Crystal; System; Theory; Remark; Passivation reaction energy (negative if exothermic) exchanging atoms with O2 molecules and H2 molecules (Fermi level at mid-gap of Si0.5Ge0.5) [eV]; Passivation reaction energy (negative if exothermic) from H2O, releasing 1/2 H2 (Fermi level at mid-gap of Si0.5Ge0.5) [eV]
a Ge dangling bond (backed by two Si and one Ge) with added OH near the interface of SiO2 on relaxed Si0.5Ge0.5(001); 1.4 Å into the Si0.5Ge0.5 from interface 1; r2SCAN meta-GGA; "one site in one model; the site was built around H, so may be tight; a lower structure may be missing; its depth differs with its charge; not checked against measurements"; -3.09; -0.61